Calculated properties

* amorphous SiO<sub>2</sub> bearing 2.1 trimethylsiloxy (OSiMe3) groups and 2.1 OH per nm², Hf atom (bonded to 4 Br, and to 2 O of the surface) of intact adsorbed HfBr4, 0.69 nm⁻² coverage: r2SCAN ΔSCF on r2SCAN+rVV10 geometries (remark: its lab check passed, but had no case like this; one small patch, and a learned potential made the glass; the surface is metastable, as it has a lower form; its calibration, in a metal, may not carry over; less sure for a transition metal in a compound) BE(Hf 4f7/2) relative to E<sub>vac</sub> of the surface prior to adsorption (single-line experimental calibration) 21.99 eV
* OH-terminated amorphous HfO<sub>2</sub> (6.7 OH nm⁻²), surface Hf atom (bonded to 6 O, and to Cl of the adsorbate; 3.1 Å below the adsorbate-free surface's top heavy atom) beside the adsorbed product of the step O-H* + TaCl5 → O-TaCl4* + HCl, 0.84 nm⁻² coverage: PBEsol ΔSCF on r2SCAN+rVV10 geometries (remark: its lab check passed, but had no case like this; one small patch, and a learned potential made the glass; its calibration, in a metal, may not carry over; the product may have lower forms; less sure for a transition metal in a compound) BE(Hf 4f7/2) relative to E<sub>vac</sub> of the surface prior to adsorption (single-line experimental calibration) 20.67 eV
* W(110) slab with a p(2×1) array of O adatoms in threefold-coordinated hollows (½ monolayer), Hf atom (in Cl3Hf; bonded to 3 Cl, and to 2 O and W of the surface) of the adsorbed product of the step HfCl4 → HfCl3* + Cl*, 0.88 nm⁻² coverage: r2SCAN ΔSCF on r2SCAN+rVV10 geometries (remark: its lab check passed, but had no case like this; its calibration, in a metal, may not carry over; the product may have lower forms; less sure for a transition metal in a compound) Hf 4f7/2 binding energy (referenced to the Fermi level, calibrated to one measured line) 16.39 eV
* β-Si<sub>3</sub>N<sub>4</sub>(0001) slab with 6.0 F and 6.0 NH per nm² on its surface, Hf atom (bonded to 4 F, and to F of the surface) of intact adsorbed HfF4, 0.67 nm⁻² coverage: HSE06 ΔSCF on r2SCAN+rVV10 geometries (remark: its lab check passed, but had no case like this; its calibration, in a metal, may not carry over; less sure for a transition metal in a compound) BE(Hf 4f7/2) relative to E<sub>vac</sub> of the surface prior to adsorption (single-line experimental calibration) 23.84 eV
* hydroxylated hexagonal La2O3(0001), with 10.0 OH per nm², Hf atom (in C7H11HfN; bonded to N and 5 C, and to 2 O of the surface) of the adsorbed product of the step O-H* + O-Hf(C5H5)(NMe2)2* → (O)2Hf(C5H5)(NMe2)* + HNMe2 (earlier: HfCp(NMe2)3 binds at O-H and loses NMe2 as HNMe2), coverage 0.83 per nm²: HSE06 ΔSCF on r2SCAN+rVV10 geometries (remark: its lab check passed, but had no case like this; one of several forms of this termination; the surface is metastable, as it has a lower form; its calibration, in a metal, may not carry over; the product may have lower forms; a little less sure, as it converged slowly; less sure for a transition metal in a compound) BE(Hf 4f7/2) relative to E<sub>vac</sub> of the surface prior to adsorption (single-line experimental calibration) 19.22 eV
* AlN(0001) with 75% OH and 25% H<sub>2</sub>O on the top-layer Al sites, Hf atom (in C8H26HfN4; bonded to 4 N, and to O of the surface) of reacted Hf(NMe2)4 (turned into C8H26HfN4 (with H2 from the slab, on O)), 1.00 nm⁻² coverage: HSE06 ΔSCF on r2SCAN+rVV10 geometries (remark: its lab check passed, but had no case like this; the slab has an unscreened polarization field; the surface is metastable, as it has a lower form; the slab's own field lowers the top's lines by roughly 0.55 eV against the substrate's; its calibration, in a metal, may not carry over; other products may be lower; less sure for a transition metal in a compound) BE(Hf 4f7/2) relative to E<sub>vac</sub> of the surface prior to adsorption (single-line experimental calibration) 22.08 eV
* clean α-Al<sub>2</sub>O<sub>3</sub>(1-102), Hf atom (bonded to 4 Cl, and to 2 O of the surface) of intact adsorbed HfCl4, 0.82 nm⁻² coverage: r2SCAN ΔSCF on r2SCAN+rVV10 geometries (remark: its lab check passed, but had no case like this; its calibration, in a metal, may not carry over; less sure for a transition metal in a compound) BE(Hf 4f7/2) relative to E<sub>vac</sub> of the surface prior to adsorption (single-line experimental calibration) 22.39 eV